Simulation summary

| Formula | Space group | Theory | Formation energy per atom [eV per atom] |
|---|---|---|---|
| Pr2Pd2O7 | Fd-3m | DFT-r2SCAN | -1.97 |
| Cs3AgSn2Cl9 | P-3m1 | r2SCAN+rVV10 | -1.65 |
| C15H13ClN2S | P-1 | r2SCAN+rVV10 | -0.02 |
| Mg12RhCu6 | Im-3 | DFT-r2SCAN | -0.08 |
| Tl2HgSiF6 | C2/m | DFT-r2SCAN | -2.55 |
| Y(OH)Se | P2_1/m | DFT-r2SCAN | -2.19 |
| C11H12OS2 | P-1 | r2SCAN+rVV10 | -0.09 |
| K4Mn3F10 | I4/mmm | r2SCAN+U | -3.02 |
| BaTa2N4 | Cc | DFT-r2SCAN | -1.27 |
| Li2FeIn(P2O7)2 | P1 | r2SCAN+U | -2.42 |
| Cs2ZnHfS4 | Fddd | r2SCAN+rVV10 | -1.52 |
| MgAg2Sn | P4/mmm | DFT-r2SCAN | -0.04 |
| LaMg3In2 | Immm | DFT-r2SCAN | -0.34 |
| TlMn3Br8 | R-3m | r2SCAN+U+rVV10 | -1.07 |
| LaInSb2 | P4/mmm | r2SCAN+rVV10 | -0.72 |
| Sc4FeIn | C2/c | DFT-r2SCAN | -0.20 |
| Tl6RuO6 | R-3 | DFT-r2SCAN | -0.84 |
| Y2Ni5Pt5 | Pmmm | DFT-r2SCAN | -0.60 |
| Ta3Te2Se4 | P3m1 | r2SCAN+rVV10 | -0.73 |
| Sr2Au6InAl | C2/m | DFT-r2SCAN | -0.56 |
| Ni2HfGa | P6_3/mmc | DFT-r2SCAN | -0.61 |
| PdAg6Au12 | R-3 | DFT-r2SCAN | -0.06 |
| D023 MgAg3 | I4/mmm | DFT-r2SCAN | -0.13 |
| CeOBr2 | P2_1/m | r2SCAN+rVV10 | -2.53 |